Simulation summary

Task: estimate the DFT-PBEsol result for a substitutional Cu impurity at the Ni site (14-fold site) in tetragonal ScNi5Al4 (No. 123) (on 1 of 20 sublattice sites).
Answer: density of states within about 0.4 eV of the Fermi level 0.490 states/eV per atom

Task: estimate the r2SCAN+SOC result for monoclinic Cu11Sb3 (No. 6).
Answer: density of states within about 0.4 eV of the Fermi level 0.229 states/eV per atom

Task: estimate the DFT-PBEsol result for Se substituting for O in rutile VO2 (P42/mnm) (1 in 16).
Answer: density of states within about 0.4 eV of the Fermi level 0.501 states/eV per atom, spin polarisation near the Fermi level 37.82 %, net spin moment of the cell 3.785 μB and largest spin moment on one atom 1.034 μB

Task: estimate the r2SCAN+D3(BJ) result for a substitutional Al impurity at the Sn site in trigonal TiSnTaSe6 (No. 156) (on 1 of 4 sublattice sites).
Answer: density of states within about 0.4 eV of the Fermi level 0.364 states/eV per atom

Task: estimate the DFT-r2SCAN result for Sr substituting for Ca in Ca2In8Sn (Cmmm) (1 in 6).
Answer: density of states within about 0.4 eV of the Fermi level 0.465 states/eV per atom

Task: estimate the DFT-PBEsol result for monoclinic HfTi3Mo4C8 (No. 10).
Answer: density of states within about 0.4 eV of the Fermi level 0.337 states/eV per atom

Q: What does r2SCAN+SOC give for NbMo11Al4 (I-42m)?
A: The density of states within about 0.4 eV of the Fermi level is 0.395 states/eV per atom.

Task: estimate the DFT-PBEsol result for CoPd3Ni4 (C2/m).
Answer: density of states within about 0.4 eV of the Fermi level 1.350 states/eV per atom, spin polarisation near the Fermi level -62.54 % and largest spin moment on one atom 1.952 μB

Q: What does HISS give for Sr5PtAg2 (C2/c)?
A: The density of states within about 0.4 eV of the Fermi level is 0.521 states/eV per atom.

Q: What does DFT (LDA) give for neutral H at an interstitial site in orthorhombic Mg14GaSn (No. 38) (32-atom simulation cell)?
A: The density of states within about 0.4 eV of the Fermi level is 0.386 states/eV per atom.

Q: What does DFT-HSE06 give for a neutral La vacancy (3-fold site) in La8SiSb5 (I-4) (28-atom cell)?
A: The density of states within about 0.4 eV of the Fermi level is 0.682 states/eV per atom.

Q: What does rVV10 give for a substitutional vanadium impurity at the Mo site (site 2 of 2) in monoclinic TiMo2S6 (No. 8) (on 1 of 6 sublattice sites)?
A: The density of states within about 0.4 eV of the Fermi level is 0.456 states/eV per atom, the spin polarisation near the Fermi level is 2.00 %, the net spin moment of the cell is 1.144 μB and the largest spin moment on one atom is 0.544 μB.